Simulation summary

We ran r2SCAN on the point defect B_i in diamond cubic Si (in the lowest form on its migration path) (remark: this method missed its lab check) and found that its relaxation volume at charge -1, Fermi level at the top of the valence band is 0.7 Å^3 and its relaxation volume of the defect with charge -1, electron chemical potential at the CBM is 3.5 Å^3.
When the point defect Ge_In in bixbyite In2O3 (in its lowest form at each charge) is calculated with DD-r²SCAN (remark: not checked against measurements), the relaxation volume at charge +1, Fermi level at the top of the valence band is -10.4 Å^3, the relaxation volume of the defect with charge +1, electron chemical potential at the CBM is -4.7 Å^3, the linear strain dependence of the formation energy under in-plane biaxial tension on (001), defect charge +1, Fermi level pinned at the valence band edge is 120 meV/%, the minimum ∂E_form/∂ε over orientations, uniaxial tension along [110] with lateral relaxation, charge state +1, Fermi level at Ev is 23 meV/% and the formation energy change per unit tensile strain under [110] uniaxial stress, highest value over orientations, q = +1, EF at the valence band maximum is 60 meV/%.